Q: What does r2SCAN with HSE06 band edges give for a nitrogen dopant on an oxygen site in β-zinc pyrophosphate (C2/m) (Wyckoff 2c, x = 0, y = 0, z = 0.5, in the chemical potential limit that most favors the defect)?
A: The formation energy with the Fermi level at midgap is 1.24 eV.

Task: estimate the r2SCAN with HSE06 band edges result for a chromium dopant on a tungsten site in orthorhombic bismuth tungstate (Pca21) (growth conditions most conducive to defect formation).
Answer: formation energy with the Fermi level at midgap 1.11 eV